{"formula": "Pb2InPd9", "sg": "No. 164", "xc": "DFT-PBEsol", "calculated band gap [eV]": 0.00}
{"formula": "CoIr", "sg": "No. 221", "xc": "revTPSS", "remark": "not the ground state", "calculated band gap [eV]": 0.00}
{"formula": "Al4IrRh3", "sg": "No. 123", "case": "at 10 GPa", "xc": "DFT-PBEsol", "calculated band gap [eV]": 0.00}
{"formula": "Ni2Fe3Co2", "sg": "No. 160", "case": "on the lattice of Co2Pd3Ni2", "xc": "DFT (r2SCAN)", "calculated band gap [eV]": 0.00}
{"formula": "In4CuMnSc2", "sg": "No. 38", "xc": "DFT (LDA)", "calculated band gap [eV]": 0.00}
{"formula": "CO2", "sg": "No. 136", "case": "started as P41212", "xc": "HSE06+D3", "calculated band gap [eV]": 8.33}
{"formula": "GeH2ClI", "sg": "No. 33", "xc": "DD-RSH-CAM", "calculated band gap [eV]": 6.26}
{"formula": "ZnPd3Y2Si4", "sg": "No. 115", "case": "-1% biaxial strain in the (001) plane", "xc": "OFR2", "calculated band gap [eV]": 0.00}